First-principles data

When Sn substituting for Ti (site 2 of 2) in D024 TiPt3 (P63/mmc) (1 in 8) is calculated with DFT-PBEsol, the substitution energy E$_{sub}$ is 2.06 eV.
When Ag at the Na position (site 1 of 2) in sodium lead cadmium chloride Na$_{2}$PbCdCl$_{6}$ (R3) (1 out of 8) is calculated with r2SCAN-L (remark: doubtful: it includes the strain energy of another functional's geometry), the substitution energy E$_{sub}$ is 2.82 eV.
When Ga at the B position (site 1 of 3) in barium yttrium boride BaYB$_{12}$ (P4/mmm) (1 out of 24) is calculated with r2SCAN+rVV10 (remark: doubtful: it includes the strain energy of another functional's geometry), the substitution energy E$_{sub}$ is 2.56 eV.
When Ge at the O position in rhombohedral barium metatitanate (1 out of 21) is calculated with DFT-HSE06, the substitution energy E$_{sub}$ is 9.58 eV.
We ran DFT-r2SCAN on Fe at the Zn position (site 4 of 4) in mercury zinc selenide HgZn$_{2}$Se$_{3}$ (P3m1) (1 out of 12) (remark: doubtful: the run may have ended in a false, metastable or unconverged electronic or spin state) and found that its substitution energy E$_{sub}$ is 1.30 eV.
When Au at the Ag position in AgCu$_{6}$ intermetallic (I4/mmm) (1 out of 5) is calculated with SevenNet-0 (machine-learned potential), the substitution energy E$_{sub}$ is -0.27 eV.
When Li at the Zn position (site 1 of 5) in Zn$_{5}$Mg$_{3}$Se$_{4}$Te$_{4}$ (Pm) (1 out of 10) is calculated with DFT (LDA) (remark: doubtful: it includes the strain energy of another functional's geometry), the substitution energy E$_{sub}$ is -0.43 eV.
When W substituting for Au in beta-Ti3Au (Pm-3n) (1 in 8) is calculated with MACE-MPA-0 (machine-learned potential), the substitution energy E$_{sub}$ is 1.89 eV.
When La substituting for Ba in BaSr (P63/mmc) (1 in 18) is calculated with DFT-HSE06, the substitution energy E$_{sub}$ is 0.61 eV.
We ran MACE-MPA-0+D3(BJ) (machine-learned potential) on Si substituting for Ga in In2GaSe3 (C2/m) (1 in 6) and found that its substitution energy E$_{sub}$ is 0.74 eV.
We ran r2SCAN+D3(BJ) on F at the O position (site 2 of 2) in magnesium vanadium oxide Mg$_{5}$VO$_{6}$ (C2/m) (1 out of 18) (remark: doubtful: it includes the strain energy of another functional's geometry) and found that its substitution energy E$_{sub}$ is 2.82 eV.
We ran DFT-HSE06 on In at the Al position (next to 2 As and 2 P) in Al$_{2}$Ga$_{2}$PAs$_{3}$ (Amm2) (1 out of 8) and found that its substitution energy E$_{sub}$ is 0.66 eV.
We ran r2SCAN+D3(BJ)-ATM on Sr at the La position in ScLaB$_{2}$O$_{6}$ (R$\bar{3}$) (1 out of 4) and found that its substitution energy E$_{sub}$ is 4.00 eV.
When Mg at the Ni position in calcium nickel nitride (P4$_{2}$/mmc) (1 out of 8) is calculated with DFT-HSE06 (remark: doubtful: it includes the strain energy of another functional's geometry), the substitution energy E$_{sub}$ is -2.26 eV.
When Ga at the Si position in calcium palladium silicide Ca$_{2}$Pd$_{3}$Si (R$\bar{3}$m) (1 out of 4) is calculated with MS-PBEl (remark: doubtful: it includes the strain energy of another functional's geometry), the substitution energy E$_{sub}$ is -0.15 eV.
When Cu at the Ag position (site 1 of 2) in Pd$_{12}$Ag$_{3}$Ga intermetallic (P4/mmm) (1 out of 6) is calculated with DFT-PBEsol (remark: doubtful), the substitution energy E$_{sub}$ is -0.08 eV.
When Ge at the Sb position (site 5 of 5) in Al$_{6}$In$_{2}$As$_{3}$Sb$_{5}$ (R3m) (1 out of 15) is calculated with r2SCAN+D3(BJ)-ATM+SOC (remark: doubtful: it includes the strain energy of another functional's geometry), the substitution energy E$_{sub}$ is 0.89 eV.
When Si at the Ga position in BaPd$_{3}$Ga$_{2}$ intermetallic (P6/mmm) (1 out of 12) is calculated with r2SCAN+SOC (remark: doubtful: it includes the strain energy of another functional's geometry), the substitution energy E$_{sub}$ is 0.24 eV.
We ran r2SCAN+rVV10 on Pd at the Co position in Mn$_{6}$IrCo intermetallic (P$\bar{6}$m2) (1 out of 6) and found that its substitution energy E$_{sub}$ is -0.15 eV.
When I at the Se position (site 1 of 3) in Hg$_{2}$Cd$_{4}$S$_{3}$Se$_{3}$ (Pmm2) (1 out of 6) is calculated with DFT (LDA), the substitution energy E$_{sub}$ is 0.60 eV.
When Nb at the In position in chalcopyrite AISe (I$\bar{4}$2d) (1 out of 8) is calculated with PET-OMat-S (machine-learned potential), the substitution energy E$_{sub}$ is 0.86 eV.
When Pd substituting for Cu in T′-La2CuO4 (I4/mmm) (1 in 5) is calculated with DFT-PBEsol, the substitution energy E$_{sub}$ is 0.37 eV.
When N substituting for S (4-fold site) in Sc2MnS4 (C2/m) (1 in 16) is calculated with MACE-MPA-0 (machine-learned potential), the substitution energy E$_{sub}$ is 1.47 eV.
When Se at the S position (next to 4 Sc) in scandium silver sulfide Sc$_{5}$AgS$_{8}$ (I$\bar{4}$m2) (1 out of 16) is calculated with optB88-vdW (remark: doubtful: it includes the strain energy of another functional's geometry), the substitution energy E$_{sub}$ is 0.69 eV.